We ran LDA+U on monoclinic Al2Cu3GaS6 (space group C2/m) (remark: doubtful) and found that its hole effective mass (harmonic mean over directions) is 0.601 m₀. When hexagonal As4IKO6 (space group P6/mmm) is calculated with r2SCAN meta-GGA, the softest optical mode frequency at q = 0 (negative if unstable) is 42.39 cm-1, the lattice thermal conductivity (κxx + κyy + κzz)/3 at 300 K is 3.433 W m⁻¹ K⁻¹, the κ_lat ⊥ c at 300 K is 4.942 W m⁻¹ K⁻¹, the κL along the c axis at 300 K is 0.417 W m⁻¹ K⁻¹ and the average lattice thermal conductivity of the isotopically pure crystal at 300 K is 3.436 W m⁻¹ K⁻¹. We ran AM05 on monoclinic Bi2In4Sr (space group C2/m) (remark: doubtful: it includes the strain energy of another functional's geometry) and found that its formation energy is -0.2 eV per atom. When rhombohedral Ba2Mg3Zn (space group R-3m) is calculated with mBEEF, the V/N is 32 Å3/atom. When trigonal I6MnZn2 (space group P-31m) is calculated with PBEsol+DMFT, the highest long-lived on-site d-electron moment in the paramagnetic (PM) phase is 4.857 μ_B and the maximum equal-time d-shell moment is 4.871 μ_B. We ran SOGGA on trigonal MoP2Ti (space group P-3m1) and found that its density of states within about 0.2 eV of the Fermi energy is 0.434 states/eV per atom and its average vF is 3.218 10⁵ m/s. When monoclinic As4Ba4InTl3 (space group Cm) is calculated with r2SCAN meta-GGA (remark: doubtful), the effective mass of electrons is 0.72 m₀. We ran PET-MAD-S 1.6+D3(BJ) (machine-learned potential) on tetragonal HgMg2Se5Zn2 (space group I-4m2) (remark: without LO-TO splitting) and found that its ω_max(Γ) is 340 cm-1. When tetragonal Hf4PSi (space group I422) is calculated with v2-sregTM, the density of states within about 0.2 eV of the Fermi energy is 0.329 states/eV per atom. When rhombohedral CdGaSbSe (space group R3m) is calculated with PET-OMat-S (machine-learned potential), the V/N is 30 Å3/atom. When tetragonal Mn3Nb2Ti (space group P4/mmm) (+1% [100] uniaxial strain, lateral dimensions fixed) is calculated with r2SCAN-L, the net magnetization is 0.1 μ_B/atom. We ran r2SCAN-L on trigonal BaSr2Te3 (space group P-3m1) and found that its calculated band gap is 2.0 eV.